compound; case; theory; remark; result
Hf2Si2O5N2 in the amorphous state; one H2O molecule; transition-state theory on PBE0-D3(BJ) on r2SCAN+rVV10 geometries; "not checked against measurements; a learned potential made the glass; for the intact gas, which may also react with the glass; may be too low, as a cell with no path isn't counted; uncertain by an order of magnitude or more; a real film may be far more permeable; in some cells the gas reacts beyond the saddle, or a lower path may be missing"; "log10 of the permeability coefficient in mol/(m·s·Pa) at infinite dilution and 200 °C, median over 4 simulation cells -37.4; log10 of the permeability coefficient in mol/(m·s·Pa) at infinite dilution and 400 °C, median over 4 simulation cells -31.2; log10 of the permeability coefficient in mol/(m·s·Pa) at infinite dilution and 900 °C, median over 4 simulation cells -24.7"
MgSiO3 in the amorphous state; one triplet O2 molecule, at one cell's bottleneck, in a ring of 3 Mg, 2 Si and 5 O atoms, centred 1.54 Å from the nearest atom of the undisturbed glass, closest contact O to Mg 1.97 Å; transition-state theory on r2SCAN+rVV10; "not checked against measurements; a learned potential made the glass; bonds of the glass change; the search can miss sites where the gas takes an electron or reacts; the gas is partly an ion, which semilocal DFT favours; a lower path may be missing; uncertain by an order of magnitude or more; a real film may be far more permeable"; "common logarithm of that cell's permeation coefficient in mol/(m s Pa) for a dilute gas at 25 °C -67.2; common logarithm of that cell's permeation coefficient in mol/(m s Pa) for a dilute gas at 200 °C -48.3; common logarithm of that cell's permeation coefficient in mol/(m s Pa) for a dilute gas at 400 °C -38.7; common logarithm of that cell's permeation coefficient in mol/(m s Pa) for a dilute gas at 900 °C -28.9"